La substituting for Zn (La_{Zn}) in zinc-blende ZnS [F-43m, No. 216] was studied in r²SCAN with HSE06 band edges (remark: a further charge may be stable; this method missed its lab check), where its highest thermodynamically stable charge state equals 1 e and its lowest stable charge state equals 0.00 e.
An Ag interstitial defect (Ag_{i}) in HZO [P-1, No. 2] (ordered alloy) was studied in r²SCAN with HSE06 band edges (remark: a further charge may be stable; a lower state may be missing; the carriers may be the host's own), where its highest thermodynamically stable charge state equals 3 e and its lowest stable charge state equals -1 e.
Within DD-RSH-CAM, Gd on Al's site in MgAl2O4 spinel [Fd-3m] (remark: a further charge may be stable) is found to have a highest thermodynamically stable charge state of 1 e.
Within DD-RSH-CAM, Pb substituting for Zn (Pb_{Zn}) in MgZnSe2 [P-4m2, No. 115] (ordered alloy) (remark: a further charge may be stable) is found to have a highest thermodynamically stable charge state of 2 e and a lowest stable charge state of 0.00 e.